Crystal, Symmetry, System, Functional, 600 K Seebeck coefficient when doped to 1e+18 carriers per cubic centimeter [μV/K], 600 K Seebeck coefficient when doped to 1e+19 carriers per cubic centimeter [μV/K], 600 K Seebeck coefficient when doped to 1e+20 carriers per cubic centimeter [μV/K], 600 K Seebeck coefficient when doped to 1e+21 carriers per cubic centimeter [μV/K]
ScRh3C, Pm-3m, electrons, HSE06+SOC, 37, 31, -23, -74